DFT results

rhombohedral Ru₃B₄ (R3̄m) | the RPA on formation and cohesion (on r²SCAN's orbitals) | RPA formation energy: -0.28 eV/atom | RPA atomization energy per atom: 6.30 eV/atom
monoclinic BaSi(PO₄)₂ (C2/m) | diffusion Monte Carlo on cohesion (with LDA's fixed nodes) | DMC cohesive energy: 5.85 eV/atom
orthorhombic ScPdAs (Pnma) | DFT (r2SCAN) | net magnetic moment μ: 0.00 μ_B/atom
monoclinic BaLaNbO₅ (P2₁/c) | DFT (r2SCAN) | mass density: 6.12 g/cm3 | E_compound − E_competing phases: 0 meV per atom | cohesive energy: 6.70 eV/atom
Mn2FeMoO6 (P1) | r²SCAN+U | atomic volume: 11.2 Å³/atom
monoclinic As₂TeSeS (Cc) | r²SCAN+rVV10 | mass density: 4.39 g/cm3 | E_compound − E_competing phases: 62 meV per atom | cohesive energy: 2.92 eV/atom
In3N (P-4m2) | DFT (r2SCAN) | formation energy: 0.07 eV/atom
MnRuSi2 (P21) | DFT (r2SCAN) | formation energy: -0.50 eV/atom
hexagonal Eu(SH)Br (P6₃mc) | r²SCAN+rVV10 | mass density: 4.26 g/cm3 | E_compound − E_competing phases: 76 meV per atom | cohesive energy: 3.82 eV/atom
monoclinic Fe₂O₃ (C2/m) | r²SCAN+U+rVV10 | mass density: 4.82 g/cm3 | E_compound − E_competing phases: 57 meV per atom [observed: Fe2O3 (hexagonal, R-3c): density 5.24 g/cm³]
tetragonal TaVI₆ (P4₂/m) | r²SCAN+U+rVV10 | atomic volume: 37.1 Å³/atom
calcite-type VBO₃ (R3̄c), start: HSE06 | spin-polarised G0W0 from HSE06 | E(lowest unoccupied d) − E_CBM (G₀W₀/HSE06): 0.00 eV
tetragonal Cu₂ScAlCr₈S₁₆ (110) surface (P4̄m2) | DFT (r2SCAN) | E_surf: 0.61 J/m²
cubic Ra₂SiO₄ (P2₁3) | DFT (r2SCAN) | mass density: 6.26 g/cm3 | E_compound − E_competing phases: 104 meV per atom | cohesive energy: 5.77 eV/atom
monoclinic RhVS₃ (P2₁/m) | r²SCAN+rVV10 | net magnetic moment μ: 0.00 μ_B/atom
monoclinic Na₄Mg₄Pb₃ (C2/m) | DFT (r2SCAN) | atomic volume: 25.9 Å³/atom
tetragonal MnPd₂F₆ (P4₂/mnm) | a study of an altermagnet's splitting in HSE06 (with r²SCAN+U's k-mesh correction) (remark: from a coarse k-mesh) | average altermagnetic splitting ⟨ΔE⟩ from HSE06: 0.032 eV
hexagonal SiP₂O₇ (P6₃/m) | hybrid DFT (HSE06) | modulus of elasticity (HSE06): 174 GPa | shear modulus (HSE06): 74 GPa | K_HSE06: 91 GPa | specific modulus: 60.9 GPa cm³/g
tetragonal LiTlBr₄ (101) surface (I4̄) | r²SCAN+rVV10 (remark: may be polar) | E_surf: 0.24 J/m²
monoclinic LaCr₃ (C2/m) | DFT (r2SCAN) | formation energy: 0.26 eV/atom
rhombohedral Y₂O₃ (R3̄c), NM calculation | DFT (r2SCAN) | formation energy: -3.82 eV/atom [observed: Y2O3 (Ia-3): formation enthalpy -1905.3 kJ/mol (298 K)]
orthorhombic La₃Co₄Ni₁₁ (Cmmm) | DFT (r2SCAN) | shear modulus μ: 53 GPa | Young's modulus E: 141 GPa
monoclinic Mg₂Ti(CN₂)N₂ (Pm), NM calculation | r²SCAN+rVV10 | formation energy: -1.16 eV/atom
monoclinic ZnAl₂B₂ON₄ (P2₁) | DFT (r2SCAN) | atomic volume: 9.8 Å³/atom
Cs3Mn3GaAsF9 (C222) | DFT (r2SCAN) | site magnetic moment (max.): 4.27 μ_B | saturation magnetization: 0.00 T | min(E_non-FM) − EFM: -29.1 meV per magnetic atom
HfFeCu2 (R3m) | DFT (r2SCAN) (remark: the magnetic order is undecided) | site magnetic moment (max.): 2.42 μ_B | saturation magnetization: 0.36 T | absolute spin polarisation at the Fermi level: 9 % | min(E_non-FM) − EFM: 0.0 meV per magnetic atom
orthorhombic FeMoF₆ (Imma) | r²SCAN+U (remark: the magnetic order is undecided) | site magnetic moment (max.): 4.09 μ_B | saturation magnetization: 0.15 T | min(E_non-FM) − EFM: -55.6 meV per magnetic atom
orthorhombic CaSc₂Si₂ (Pnma) | DFT (r2SCAN) (remark: the magnetic order is undecided) | site magnetic moment (max.): 0.05 μ_B | saturation magnetization: 0.03 T | absolute spin polarisation at the Fermi level: 50 %
V2P (P-62m) | DFT (r2SCAN) | computed band gap Eg: 0.00 eV
Ti2CrSn4 (P21/m), no spin | DFT (r2SCAN) | formation energy: -0.02 eV/atom
AgSbSe (P21/c), (100) surface | DFT (r2SCAN) | WF: 4.28 eV
tetragonal V₄Si (I4/m) | DFT (r2SCAN) | mass density: 5.90 g/cm3 | E_compound − E_competing phases: 134 meV per atom | cohesive energy: 4.95 eV/atom | density of states at the Fermi energy: 1.21 per eV per atom